First-principles data

BaUSiO6 (P42/m), element: O
functional: DFT-r2SCAN
O vacancy formation energy E_vac at the surface: 2.50 eV

TiVO4 (C2221)
functional: r2SCAN+U
O vacancy formation energy E_vac at the surface: 3.89 eV